Computed values

HN(CH3)2(ads) → N(CH3)2(ads) + H(ads) on HfSi(210) (Si termination, b < c < a setting) was studied in RPBE//rev-vdW-DF2 (remark: not checked against measurements), where its energy change of the surface reaction, each species adsorbed on its own equals 0.47 eV. MoO2Cl2 adsorbed on a full inhibitor layer of butanethiol (bound by BuSH + OH* → C4H9S* + H2O; 4.1 per nm²) on amorphous WO3 with an OH density of 4.1 nm⁻², as a model of native W oxide (1.46 nm² cell, gas at 10 Pa) was studied in transition-state theory on rev-vdW-DF2//r2SCAN+rVV10 (remark: not checked against measurements; one patch of a glass that a learned potential made; with estimated vibrations), where its lg θ_eq for molecular adsorption at 400 °C, with no reactions considered equals -9.4.